{"compound": "Se2SnTa", "space_group": "P63/mmc", "system": "(11-20) surface, film thickness 5.1 Å", "method": "rev-vdW-DF2", "electron work function [eV]": 4.71}
{"compound": "Fe2Pt5Rh2", "space_group": "Fmmm", "system": "(001) surface, film thickness 11.5 Å", "method": "r²SCAN", "electron work function [eV]": 5.24}
{"compound": "GePdZr", "space_group": "Pnma", "system": "(001) surface, film thickness 11.5 Å", "method": "PBEsol", "electron work function [eV]": 3.71}
{"compound": "hexagonal palladium monotelluride", "system": "(11-20) surface, film thickness 10.4 Å", "method": "PBEsol", "electron work function [eV]": 4.67}
{"compound": "GeMn2", "space_group": "P63/mmc", "system": "(10-10) surface, film thickness 7.1 Å", "method": "r²SCAN", "remark": "doubtful", "electron work function [eV]": 4.09}
{"compound": "ZrTaSi", "space_group": "P4/nmm", "system": "(100) surface, 9.5 Å film", "method": "HSE06", "electron work function [eV]": 4.04}
{"compound": "Au3La2Pd2", "space_group": "C2/m", "system": "(001) surface, film thickness 6.7 Å", "method": "SOGGA", "electron work function [eV]": 4.56}
{"compound": "Te3Ti2", "space_group": "C2/m", "system": "(010) surface, film thickness 5.6 Å", "method": "r2SCAN+SOC", "electron work function [eV]": 4.42}
{"compound": "GdP5", "space_group": "P21/m", "system": "(001) surface, film thickness 10.4 Å", "method": "r²SCAN", "remark": "doubtful: the cell's symmetry or starting geometry may have kept it from a lower structure", "electron work function [eV]": 3.79}
{"compound": "Co2P2Zr", "space_group": "P-3m1", "system": "(11-20) surface, film thickness 7.3 Å", "method": "HSE06", "electron work function [eV]": 4.33}
{"compound": "CoAsS", "space_group": "Pmn21", "system": "(010) surface, 9.1 Å film", "method": "r²SCAN", "electron work function [eV]": 4.65}
{"compound": "NbPt6Ni2", "system": "(100) film, about 11 Å thick (on the ordered crystal's own axes), with Pd for the outermost Pt", "method": "PBEsol", "electron work function [eV]": 4.99}
{"compound": "SeTe", "space_group": "P212121", "system": "(010) surface, film thickness 13.1 Å", "method": "PBEsol+D3(BJ)", "electron work function [eV]": 4.74}
{"compound": "Co3Ru2", "space_group": "C2/m", "system": "(100) surface, film thickness 7.2 Å", "method": "HSE06", "electron work function [eV]": 4.39}
{"compound": "GaGeMn", "space_group": "I4/mmm", "system": "(100) surface, film thickness 7.8 Å", "method": "HSE12s", "electron work function [eV]": 4.19}
{"compound": "P2Pd8Sb", "space_group": "C2/m", "system": "(100) surface, film thickness 10.6 Å", "method": "LDA", "electron work function [eV]": 4.89}
{"compound": "ZrTiSiGe", "space_group": "Pm", "system": "(010) surface, 9.2 Å film", "method": "vdW-DF3-opt2", "electron work function [eV]": 4.01}
{"compound": "Fe3Mn3Ni4", "space_group": "P4/mmm", "system": "(110) surface, film thickness 6.9 Å", "method": "HSE06", "remark": "doubtful", "electron work function [eV]": 4.30}
{"compound": "N5Sn2Ti3", "space_group": "C2/m", "system": "(100) surface, film thickness 5.0 Å", "method": "LDA", "electron work function [eV]": 4.17}
{"compound": "AgGa2Pt2", "space_group": "P4/mbm", "system": "(100) surface, film thickness 11.1 Å", "method": "r²SCAN", "electron work function [eV]": 4.94}
{"compound": "TaFeTe2", "space_group": "P3m1", "system": "sheet, 2 layers", "method": "optB86b-vdW", "remark": "doubtful", "electron work function [eV]": 4.50}
{"compound": "HfRu2Si2", "space_group": "I4/mmm", "system": "(100) surface, film thickness 4.0 Å", "method": "HSE06", "electron work function [eV]": 4.86}
{"compound": "Sr3RuC4", "space_group": "C2/m", "system": "(010) surface, 9.4 Å film", "method": "PBEsol", "electron work function [eV]": 3.35}
{"compound": "Nb6Ni7", "system": "(10-11)-oriented film, approximately 8 Å thick, with Zr on the outermost Nb sites", "method": "HSE06", "electron work function [eV]": 3.81}
{"compound": "STeW", "system": "I_S in a sheet, 1 of 12 replaced", "method": "PBEsol", "remark": "doubtful", "electron work function [eV]": 3.78}
{"compound": "Al2AsP", "space_group": "P-6m2", "system": "(11-20) surface, film thickness 7.3 Å", "method": "MVS", "electron work function [eV]": 5.97}
{"compound": "AuGaMg2Sr", "space_group": "I4mm", "system": "(100) surface, film thickness 8.9 Å", "method": "r²SCAN", "electron work function [eV]": 3.40}
{"compound": "LaNiAu2", "space_group": "Cmcm", "system": "(010) surface, 14.6 Å film", "method": "HSE06", "electron work function [eV]": 2.59}
{"compound": "ThCr2Si2-type As2Rh2Sr", "system": "(101) surface, film thickness 19.1 Å", "method": "PBEsol", "electron work function [eV]": 4.26}
{"compound": "V4W3Mn", "space_group": "P4/mmm", "system": "(110) surface, 10.6 Å film", "method": "PBEsol", "electron work function [eV]": 4.83}
{"compound": "Ag5Al", "space_group": "Cmmm", "system": "(010) surface, film thickness 6.0 Å", "method": "LDA", "remark": "doubtful", "electron work function [eV]": 4.76}
{"compound": "HfPd2Cu", "system": "(100) film, about 8 Å thick ({110} on the underlying tetragonal axes)", "method": "vdW-DF3-opt2", "electron work function [eV]": 4.57}